Calculated properties

Formula	Space group	Case	Functional	Result
rhombohedral ordered Ga0.25Al0.75P0.75As0.25	#160	at the lattice parameters of GaAl3P3Sb	TPSS	hole mass (harmonic mean over directions) 0.274 m_e
orthorhombic Li2CaPH	#63	-	r²SCAN+rVV10	mean electron effective mass 1.03 m_e
monoclinic Pd2PSb2Cl	#4	-	r2SCAN meta-GGA	lattice constant a 6.325 Å; lattice constant b 6.261 Å; lattice constant c 6.341 Å; density 6.969 g/cm³; mean distance to the nearest neighbour 2.527 Å; β of the conventional cell 97.28 °
orthorhombic ordered Mg0.4Zn0.6S0.4Se0.6	#44	-1% (010) biaxial strain	DFT (PBEsol)	theoretical band gap 1.84 eV
NbSnSe4	-	free-standing 2D crystal, +1% in-plane biaxial strain	r2SCAN meta-GGA	work function 5.57 eV
triclinic MnGe2F6	#2	-	rev-vdW-DF2	formation energy -2.24 eV/atom
Ga5AlN3As3	P3m1	-	SevenNet-0 (machine-learned potential)	formation energy -0.13 eV/atom
tetragonal ordered SrZr0.5Ti0.5O3	#123	-	GW (G₀W₀@r²SCAN)	onset of strong absorption (10 per μm) 4.856 eV; reflectance at 589 nm 12.55 %; refractive index at 589 nm 2.097; extinction coefficient at 589 nm 0.000; refractive index at 193 nm 1.944; extinction coefficient at 193 nm 0.816